Calculated properties

r²SCAN with spin–orbit coupling run on tetragonal bismuth titanate finished: intrinsic Seebeck coefficient at 900 K with DOS scattering = -481 μV/K
DFT-r2SCAN run on Mg3HgO4 (Pmn21) (remark: signs depend on the cell's orientation) finished: 33 component of the linear electro-optic tensor r = 4.93 pm/V, 13 component of the linear electro-optic tensor r = -1.45 pm/V, 23 component of the linear electro-optic tensor r = -1.41 pm/V, 42 component of the linear electro-optic tensor r = -1.32 pm/V, 51 component of the linear electro-optic tensor r = -1.12 pm/V
r²SCAN with spin–orbit coupling run on HgZnSe2 (Pmn21) (remark: The undoped crystal's own electrons and holes change the coefficient by 10 μV/K or more up to 10¹⁹ per cm³ at 600 K and up to 10¹⁹ at 900 K, and the second set's often at heavier doping and lower temperature too. Those values, of which some even have their sign reversed, hang on the gap, and on giving electrons and holes the same relaxation time. r2SCAN usually makes a gap too narrow. HSE06 gives these bands a gap of 0.82 eV) finished: 300 K thermoelectric power (TEP) without doping = -404 μV/K, 600 K thermoelectric power (TEP) without doping = -209 μV/K, 900 K thermoelectric power (TEP) without doping = -147 μV/K
r²SCAN with spin–orbit coupling run on CuAu-ordered InGaP2 finished: Seebeck tensor component Saa at 900 K without doping = -394 μV/K, undoped thermopower at 900 K with ∇T along c = -327 μV/K
r²SCAN+rVV10 run on RbTmS2 (R-3m) finished: one-dimensional r.m.s. amplitude of vibration of rubidium atoms at 0 K = 0.049 Å, one-dimensional r.m.s. amplitude of vibration of thulium atoms at 0 K = 0.034 Å, one-dimensional r.m.s. amplitude of vibration of sulfur atoms at 0 K = 0.051 Å
HSE06 with spin–orbit coupling run on WO(P2O7) (Pnma), p-type carriers (remark: The holes are so heavy that they may hop rather than move in bands, which the calculation assumes) finished: max. power factor/τ (T = 300 K) = 4.4 ×10¹⁰ W/(m K² s), max. power factor/τ (T = 600 K) = 5.5 ×10¹⁰ W/(m K² s), max. power factor/τ (T = 900 K) = 5.7 ×10¹⁰ W/(m K² s)
HSE06 with spin–orbit coupling run on chalcopyrite NaPN2 (I-42d), electrons finished: Seebeck coefficient at 600 K and a carrier concentration of 1e+18 cm⁻³ = -569 μV/K, Seebeck coefficient at 600 K and a carrier concentration of 1e+19 cm⁻³ = -372 μV/K, Seebeck coefficient at 600 K and a carrier concentration of 1e+20 cm⁻³ = -185 μV/K, Seebeck coefficient at 600 K and a carrier concentration of 1e+21 cm⁻³ = -61 μV/K
DFT-r2SCAN run on ZnAlAsSe (R3m), at 300 K finished: median mean free path of heat-carrying phonons = 95 nm, thermal-conductivity-weighted median phonon group velocity = 2.5 km s⁻¹, median heat-carrier lifetime = 40 ps